{"formula": "cubic SrSnO3", "sg": "Pm-3m", "xc": "mBJ", "calculated band gap [eV]": 2.84, "experiment": "SrSnO3 (orthorhombic perovskite, Pnma): band gap = 4.27 eV (indirect)"}
{"formula": "orthorhombic Cu₃NbS₂Se₂", "sg": "Cmm2", "xc": "DFT-PBE", "hole mass (harmonic mean over directions) [m_e]": 0.690}
{"formula": "MgZr2O5", "sg": "Cmcm", "case": "+1.5% biaxial strain in the (001) plane", "xc": "rigid-ion Morse (force field)", "volume [Å³/atom]": 14.1}
{"formula": "orthorhombic Cd₂MnSeTe₂", "sg": "Imm2", "xc": "DFT (r2SCAN)", "net moment [μB/atom]": 0.83}
{"formula": "tetragonal AgFe₆Pt", "sg": "P4/mmm", "xc": "DFT-PBEsol", "net moment [μB/atom]": 2.00}
{"formula": "orthorhombic BaCaO₆Sn₂", "sg": "Amm2", "xc": "TPSS", "volume [Å³/atom]": 13.9}
{"formula": "tetragonal AlN₂Ti", "sg": "P4̄m2", "xc": "SevenNet-l3i5 (machine-learned potential)", "shear modulus (Hill average) [GPa]": 68.34, "Young's modulus (Hill average) [GPa]": 184.4, "elastic constant C11 [GPa]": 318.9, "elastic constant C12 [GPa]": 111.8, "elastic constant C13 [GPa]": 172.0, "elastic constant C33 [GPa]": 282.7, "experiment": "Ti0.5Al0.5N (alloy): Young's modulus = 450 GPa (film, approximate, sputtered coating, residual stress -1.5 GPa)"}
{"formula": "Ga2AlPAs2", "sg": "P3m1", "case": "-0.75% biaxial strain in the (11-20) plane", "xc": "DFT (r2SCAN)", "remark": "without LO-TO splitting", "top optical phonon [cm-1]": 423}